DFT results

We ran rSCAN on rhombohedral K₃RbCdP₂ (No. 160) and found that its calculated smallest direct gap is 1.134 eV.
We ran HSE12s on orthorhombic NbPd₂ (No. 71) and found that its density of states within about 0.2 eV of the Fermi level is 0.484 states/eV per atom and its mean Fermi velocity is 6.656 10⁵ m/s.
We ran HSEsol on Sr3Fe2O4Cl2 (I4/mmm) (remark: doubtful: the run may have ended in a false, metastable or unconverged electronic or spin state) and found that its calculated band gap is 0.00 eV.
We ran PBEsol+DMFT on orthorhombic Fe₅Co₂Ni (No. 35) and found that its calculated band gap is 0.00 eV.
We ran PET-OMAD-S (machine-learned potential) on tetragonal CuInSn (No. 119) and found that its energy relative to the P42/mmc order is -2.158 meV/atom.
We ran DFT (PBEsol) on monoclinic CaV₂O₆ (No. 12) (-1% [010] uniaxial strain) (remark: doubtful) and found that its electron effective mass is 4.42 m_e.
We ran r2SCAN meta-GGA on monoclinic ordered CaSi₀.₂₅Ge₀.₇₅ (No. 8) and found that its density is 3.459 g/cm³, its mean distance to the nearest neighbour is 2.810 Å, its lattice constant a is 9.110 Å, its lattice constant b is 7.961 Å, its lattice constant c is 5.841 Å and its β of the conventional cell is 113.0 °.
We ran DFT (PBEsol) on monoclinic CsTaN₂O₈ (No. 12) and found that its extinction coefficient at 193 nm is 0.489.
We ran HSE06 hybrid DFT on MgBe2S3 (Cc) and found that its formation energy is -1.25 eV/atom.
We ran HSE06 hybrid DFT on tetragonal Na₂CdGeS₄ (No. 121) and found that its calculated smallest direct gap is 3.038 eV and its hole mass (harmonic mean over directions) is 1.417 m_e.
When OsHBr2Cl4 (C2/m) (-3% biaxial strain in the (100) plane) is calculated with r2SCAN+D3(BJ), the largest spin moment on one atom is 1.989 μB, the energy relative to the unstrained cell is 5.764 meV/atom and the mean in-plane stress, positive in tension is -1.259 GPa.
When orthorhombic In₂AlSb₃ (No. 65) is calculated with SevenNet-l3i5 (machine-learned potential), the energy relative to the I4/mmm order is 8.997 meV/atom.
When monoclinic CoRu₅Sn₆ (No. 12) is calculated with r2SCAN meta-GGA, the density of states within about 0.4 eV of the Fermi level is 0.634 states/eV per atom, the spin polarisation near the Fermi level is -33.36 %, the shear modulus (Hill average) is 59.58 GPa, the Young's modulus (Hill average) is 157.2 GPa, the largest spin moment on one atom is 1.912 μB and the Poisson's ratio (Hill average) is 0.320.
We ran HSE06 hybrid DFT on orthorhombic Ni₂Ru₃ (No. 71) and found that its calculated band gap is 0.00 eV.
When orthorhombic ordered Ba₂.₅Sr₀.₅Ti₂O₇ (No. 38) (external pressure of 1.5 GPa) is calculated with PBEsol+U, the electron effective mass is 0.67 m_e.
When tetragonal NiCoSn₄ (No. 97) is calculated with MVS, the density of states within about 0.2 eV of the Fermi level is 0.367 states/eV per atom.
When rhombohedral InGa₂Al₄N₇ (No. 160) is calculated with PET-MAD-S 1.6 (machine-learned potential), the formation energy is -1.09 eV/atom.
When monoclinic Pb₆STe₅ (No. 12) (+2% (010) biaxial strain) is calculated with r2SCAN meta-GGA, the hole mass (harmonic mean over directions) is 0.161 m_e, the energy relative to the unstrained cell is 6.610 meV/atom and the mean in-plane stress, positive in tension is 1.550 GPa.
When gamma′-Co₄N (-2% [001] uniaxial strain) is calculated with DFT (PBEsol), the density is 8.479 g/cm³, the mean distance to the nearest neighbour is 1.972 Å, the shortest distance from N to its first shell of neighbours is 1.798 Å, the longest distance from N to its first shell of neighbours is 1.844 Å and the mean transverse strain is 0.509 %.
We ran r2SCAN meta-GGA on LiCa2AgCl6 (R3) and found that its formation energy is -2.16 eV/atom.
We ran HISS on monoclinic FePd₈Cu₂ (No. 12) and found that its calculated band gap is 0.00 eV.
We ran r2SCAN meta-GGA on orthorhombic ZnSiP₂ (No. 33) (-1.5% [100] uniaxial strain) and found that its volume is 18.7 Å³/atom.
When monoclinic ordered SrInAs₀.₂₅P₀.₇₅ (No. 6) is calculated with PET-OMAD-S (machine-learned potential), the bulk modulus is 44 GPa.
When rhombohedral Sc₆WO₁₂ (No. 148) (external pressure of 4.5 GPa) is calculated with r2SCAN meta-GGA, the hole mass (harmonic mean over directions) is 1.195 m_e.
When monoclinic Sn₂AsTeSe₃ (No. 5) (constrained to the Sn₂SbTeSe₃ lattice) is calculated with r2SCAN meta-GGA, the density of states within about 0.4 eV of the Fermi level is 0.335 states/eV per atom.
When rhombohedral CuCN₂ (No. 166) (-4.5% uniaxial deformation along [0001], cell otherwise fixed) is calculated with PBEsol+DMFT, the largest lasting moment of a d shell in the paramagnet is 0.048 μB, the largest instantaneous moment of a d shell is 0.564 μB and the mass enhancement of the quasiparticles is 1.056.
We ran MACE-MPA-0 (machine-learned potential) on Sc9Al3N2 (P-3m1) (+1.5% biaxial strain in the (0001) plane) and found that its energy relative to the unstrained cell is 5.130 meV/atom and its mean in-plane stress, positive in tension is 2.842 GPa.
We ran SevenNet-0 (machine-learned potential) on orthorhombic Ba₄NiAsO₈ (No. 65) (remark: without LO-TO splitting) and found that its highest zone-center phonon is 615 cm-1.
When hexagonal BaCo₄O₇ (No. 176) is calculated with SevenNet-0 (machine-learned potential) (remark: not the ground state), the lowest optical phonon at the zone centre (negative if imaginary) is -66.57 cm⁻¹.
We ran DFT (PBEsol) on tetragonal ordered Hf₀.₅Zr₀.₅B (No. 123) (constrained to the HfZrC₂ lattice) (remark: without LO-TO splitting) and found that its highest zone-center phonon is 645 cm-1.
When hexagonal Ti₂GaSi (No. 194) is calculated with PET-OMAD-S (machine-learned potential), the formation energy is -0.33 eV/atom.
When tetragonal ordered Mg₀.₅Cd₀.₅Se (No. 122) is calculated with r2SCANh, the calculated band gap is 2.67 eV.